{"compound": "CeZn2", "space_group": "Imma", "method": "r2SCAN meta-GGA", "mean Ce Bader volume [Å³]": 23.1, "mean Zn Bader volume [Å³]": 20.2}
{"compound": "tetragonal AcORhSb", "space_group": "P4/nmm", "method": "r2SCAN meta-GGA", "mean Ac Bader volume [Å³]": 23.3, "mean Rh Bader volume [Å³]": 20.9, "mean Sb Bader volume [Å³]": 27.5, "mean O Bader volume [Å³]": 14.7}
{"compound": "LiPrO2", "space_group": "P21/c", "method": "r2SCAN meta-GGA", "mean Li Bader volume [Å³]": 3.0, "mean Pr Bader volume [Å³]": 17.0, "mean O Bader volume [Å³]": 15.4}
{"compound": "monoclinic CoGa2Zr2", "space_group": "C2/m", "method": "r2SCAN meta-GGA", "mean Zr Bader volume [Å³]": 15.4, "mean Co Bader volume [Å³]": 16.7, "mean Ga Bader volume [Å³]": 19.5}
{"compound": "Bi2In2Se5", "space_group": "P-3m1", "method": "r2SCAN+rVV10", "mean Bi Bader volume [Å³]": 24.6, "mean In Bader volume [Å³]": 20.5, "mean Se Bader volume [Å³]": 30.8}
{"compound": "Ba3Sr2Sb3", "space_group": "P63/mcm", "method": "r2SCAN+rVV10", "mean Ba Bader volume [Å³]": 33.6, "mean Sr Bader volume [Å³]": 22.4, "mean Sb Bader volume [Å³]": 54.5}
{"compound": "orthorhombic Ni5Pt6Ru", "space_group": "Immm", "method": "r2SCAN meta-GGA", "mean Ni Bader volume [Å³]": 10.0, "mean Ru Bader volume [Å³]": 13.2, "mean Pt Bader volume [Å³]": 16.3}
{"compound": "cubic AlNiPdRh", "space_group": "F-43m", "method": "r2SCAN meta-GGA", "mean Ni Bader volume [Å³]": 10.7, "mean Rh Bader volume [Å³]": 18.5, "mean Pd Bader volume [Å³]": 17.6, "mean Al Bader volume [Å³]": 5.7}
{"compound": "tetragonal BiPd2Sc5", "space_group": "I4/mcm", "method": "r2SCAN meta-GGA", "mean Sc Bader volume [Å³]": 13.7, "mean Pd Bader volume [Å³]": 30.4, "mean Bi Bader volume [Å³]": 41.0}
{"compound": "cubic LiMgPtSc", "space_group": "F-43m", "method": "r2SCAN meta-GGA", "mean Li Bader volume [Å³]": 3.6, "mean Sc Bader volume [Å³]": 12.4, "mean Mg Bader volume [Å³]": 6.8, "mean Pt Bader volume [Å³]": 45.4}
{"compound": "monoclinic InO9V3", "space_group": "C2/c", "method": "r2SCAN meta-GGA", "mean In Bader volume [Å³]": 11.5, "mean V Bader volume [Å³]": 7.8, "mean O Bader volume [Å³]": 18.4}
{"compound": "cubic Al3RuSc", "space_group": "Pm-3m", "method": "r2SCAN meta-GGA", "mean Sc Bader volume [Å³]": 11.1, "mean Ru Bader volume [Å³]": 34.1, "mean Al Bader volume [Å³]": 11.8}
{"compound": "monoclinic Li5O6Re", "space_group": "C2/m", "method": "r2SCAN meta-GGA", "mean Li Bader volume [Å³]": 2.8, "mean Re Bader volume [Å³]": 8.4, "mean O Bader volume [Å³]": 13.3}
{"compound": "LaCuSi", "space_group": "P-6m2", "method": "r2SCAN meta-GGA", "mean La Bader volume [Å³]": 22.5, "mean Cu Bader volume [Å³]": 18.2, "mean Si Bader volume [Å³]": 23.5}
{"compound": "tetragonal Cu5In2Zn", "space_group": "P4/mmm", "method": "r2SCAN meta-GGA", "mean Cu Bader volume [Å³]": 13.3, "mean Zn Bader volume [Å³]": 13.3, "mean In Bader volume [Å³]": 16.6}
{"compound": "tetragonal Nb2PdTi", "space_group": "P4mm", "method": "r2SCAN meta-GGA", "mean Ti Bader volume [Å³]": 11.4, "mean Nb Bader volume [Å³]": 17.5, "mean Pd Bader volume [Å³]": 21.1}
{"compound": "orthorhombic GaPt2Sc", "space_group": "Cmcm", "method": "r2SCAN meta-GGA", "mean Sc Bader volume [Å³]": 10.1, "mean Pt Bader volume [Å³]": 21.8, "mean Ga Bader volume [Å³]": 12.4}
{"compound": "Y2TeSe", "space_group": "R3m", "method": "r2SCAN+rVV10", "mean Y Bader volume [Å³]": 17.3, "mean Te Bader volume [Å³]": 38.9, "mean Se Bader volume [Å³]": 31.6}
{"compound": "orthorhombic Ga3Sc4Sn", "space_group": "Imm2", "method": "r2SCAN meta-GGA", "mean Sc Bader volume [Å³]": 12.9, "mean Ga Bader volume [Å³]": 27.6, "mean Sn Bader volume [Å³]": 32.8}
{"compound": "orthorhombic Co2Hf2Si3Ti", "space_group": "Cmcm", "method": "r2SCAN meta-GGA", "mean Hf Bader volume [Å³]": 13.8, "mean Ti Bader volume [Å³]": 11.3, "mean Co Bader volume [Å³]": 13.8, "mean Si Bader volume [Å³]": 16.7}
{"compound": "tetragonal CaSi3Zn4", "space_group": "P4/mmm", "method": "r2SCAN meta-GGA", "mean Ca Bader volume [Å³]": 13.8, "mean Zn Bader volume [Å³]": 15.4, "mean Si Bader volume [Å³]": 21.2}
{"compound": "orthorhombic potassium tetrachloroferrate(III)", "space_group": "Pnna", "method": "r2SCAN+U+rVV10", "mean K Bader volume [Å³]": 20.7, "mean Fe Bader volume [Å³]": 11.0, "mean Cl Bader volume [Å³]": 33.7}
{"compound": "monoclinic Fe3Ge5La2", "space_group": "C2/m", "method": "r2SCAN meta-GGA", "mean La Bader volume [Å³]": 21.0, "mean Fe Bader volume [Å³]": 14.2, "mean Ge Bader volume [Å³]": 19.7}
{"compound": "orthorhombic Cl7Mo2O2Tl", "space_group": "Pmmn", "method": "r2SCAN+U+rVV10", "mean Tl Bader volume [Å³]": 30.2, "mean Mo Bader volume [Å³]": 11.5, "mean O Bader volume [Å³]": 16.4, "mean Cl Bader volume [Å³]": 28.4}
{"compound": "monoclinic CrSbTe4", "space_group": "C2/m", "method": "r2SCAN+rVV10", "mean Cr Bader volume [Å³]": 12.4, "mean Sb Bader volume [Å³]": 24.2, "mean Te Bader volume [Å³]": 34.1}
{"compound": "β-palladium chloride", "method": "r2SCAN+rVV10", "mean Pd Bader volume [Å³]": 16.5, "mean Cl Bader volume [Å³]": 25.9}
{"compound": "La3MgPt2AuIn2", "space_group": "Amm2", "method": "r2SCAN meta-GGA", "mean La Bader volume [Å³]": 22.5, "mean Mg Bader volume [Å³]": 7.7, "mean Pt Bader volume [Å³]": 31.8, "mean Au Bader volume [Å³]": 31.8, "mean In Bader volume [Å³]": 24.1}
{"compound": "rhombohedral Al3MoSc2", "space_group": "R-3m", "method": "r2SCAN meta-GGA", "mean Sc Bader volume [Å³]": 12.4, "mean Mo Bader volume [Å³]": 30.6, "mean Al Bader volume [Å³]": 17.7}
{"compound": "tetragonal B2C2Y", "space_group": "I4/mcm", "method": "r2SCAN meta-GGA", "mean Y Bader volume [Å³]": 13.6, "mean B Bader volume [Å³]": 3.7, "mean C Bader volume [Å³]": 15.1}
{"compound": "orthorhombic AlIr2Zr2", "space_group": "Immm", "method": "r2SCAN meta-GGA", "mean Zr Bader volume [Å³]": 14.0, "mean Ir Bader volume [Å³]": 27.2, "mean Al Bader volume [Å³]": 7.8}
{"compound": "tetragonal Ga3Ni4RuY2", "space_group": "P-4m2", "method": "r2SCAN meta-GGA", "mean Y Bader volume [Å³]": 14.9, "mean Ni Bader volume [Å³]": 15.4, "mean Ru Bader volume [Å³]": 18.9, "mean Ga Bader volume [Å³]": 15.8}
{"compound": "monoclinic NaO3RbRu", "space_group": "C2/c", "method": "r2SCAN meta-GGA", "mean Rb Bader volume [Å³]": 23.4, "mean Na Bader volume [Å³]": 8.5, "mean Ru Bader volume [Å³]": 13.1, "mean O Bader volume [Å³]": 15.1}